DFT results

OH-terminated amorphous SiO₂ (4.1 OH nm⁻²), band of the bend of OH bonded to Si (mixed with the Si-O stretch of OH bonded to Si; motion of the slab's own bonds; the lower in wavenumber of 2 such; one mode per cell) at the reacting site before the step O-H* + O-SiH3* → (O)2SiH2* + H2 (earlier: SiH3(NiPr2) binds at O-H and loses NiPr2 as HNiPr2), cell area 1.5 nm² / rev-vdW-DF2 (remark: not checked against measurements; one small patch, and a learned potential made the glass) / infrared intensity per cell for polarization perpendicular to the surface 8.4 km/mol
clean (2 × 1) Si(001) surface, band of the wag of BH2 bonded to two Ge (one mode per cell) at the reacting site after the step BH3(g) → BH2* + H* (at the two atoms of one dimer (bare Ge and bare Ge)), cell area 2.4 nm² / PBEsol (remark: not checked against measurements; the product may have lower forms) / infrared intensity per cell for polarization perpendicular to the surface 1.0 km/mol
clean Ge(001)-2×1, band of the antisymmetric Si-H stretch of SiH2 bonded to Ge and Si (one mode per cell) at the reacting site after the step Si2H6(g) → Si2H5* + H* (at neighbouring atoms of two dimers in one row (bare Ge and bare Ge)), 2.6 nm² cell / rev-vdW-DF2 (remark: not checked against measurements; the product may have lower forms) / infrared intensity per cell for polarization perpendicular to the surface 0.2 km/mol
hydroxylated α-Al2O3(0001), with 15.3 bridging OH per nm², band of the O-H stretch of weakly hydrogen-bonded OH bonded to two Al (mixed with the O-H stretch of OH bonded to two Al; one mode per cell) at the reacting site after the step O-H* + SiH2Cl2 → O-SiH2Cl* + HCl, 1.4 nm² cell / r2SCAN+rVV10 (remark: not checked against measurements; the product may have lower forms) / infrared intensity per cell for polarization perpendicular to the surface 120 km/mol
(1̄11) facet of monoclinic HfO₂ hydroxylated to 2.3 terminal and 2.3 bridging OH sites per nm², band of the scissor of CH2 bonded to C and S (one mode per cell) at the reacting site after the step OH* + EtSH → SEt* + H2O, cell area 1.3 nm² / rev-vdW-DF2 (remark: not checked against measurements; the product may have lower forms) / infrared intensity per cell for polarization perpendicular to the surface 0.0 km/mol
(0001) face of beta-Si₃N₄ carrying 6.0 NH₂ sites and 6.0 NH sites per nm², band of the symmetric C-H stretch of CH3 bonded to C (mixed with the symmetric C-H stretch of CH2 bonded to two C; one mode per cell) at the reacting site after the step N-H* + Si(nPr)Cl3 → N-Si(nPr)Cl2* + HCl, cell area 1.5 nm² / PBEsol (remark: not checked against measurements; the product may have lower forms; rough, from few k-points) / IIR per cell (in-plane, x + y) 29 km/mol
hydroxyl-terminated bixbyite In₂O₃(111) with 3.4 bridging OH groups per square nanometer, band of the Hf-O stretch of O bonded to Hf and three In (mixed with the skeletal bend at In bonded to six O; one mode per cell) at the reacting site after the step O-H* + HfCl4 → O-HfCl3* + HCl, cell area 1.8 nm² / r2SCAN+rVV10 (remark: not checked against measurements; the product may have lower forms) / infrared intensity per cell for polarization perpendicular to the surface 110 km/mol
H-passivated diamond(111) with a single H on each top-layer C, band of the symmetric C-H stretch of CH3 bonded to Si (3 modes per cell) at the reacting site after the step C-H* + SiMe3(NMe2) → C-SiMe3* + HNMe2, cell area 0.9 nm² / r2SCAN+rVV10 (remark: not checked against measurements; the product may have lower forms) / infrared intensity per cell for polarization perpendicular to the surface 17 km/mol
Mo(110), with half a layer of O in threefold hollows (2×1), band of the antisymmetric Mo-O stretch of O bonded to three Mo (the higher in wavenumber of 2 such; 8 modes per cell), 1.1 nm² cell / r2SCAN+rVV10 (remark: not checked against measurements) / infrared intensity per cell for polarization perpendicular to the surface 1.1 km/mol
saturated AlN(101̄0) with one Al–NH₂ bond per topmost Al and one N–H bond per topmost N, band of the antisymmetric N-H stretch of weakly hydrogen-bonded NH2 bonded to Al (4 modes per cell) at the reacting site before the step N-H* + Hf(NMe2)4 → N-Hf(NMe2)3* + HNMe2, cell area 0.9 nm² / PBEsol (remark: not checked against measurements; rough, from few k-points) / IIR per cell (in-plane, x + y) 96 km/mol
saturated GaN(101̄0) with one Ga–OH bond per topmost Ga and one N–H bond per topmost N, band of the N-H stretch of weakly hydrogen-bonded NH bonded to three Ga (6 modes per cell), cell area 1.0 nm² / r2SCAN+rVV10 (remark: not checked against measurements) / infrared intensity per cell for polarization perpendicular to the surface 74 km/mol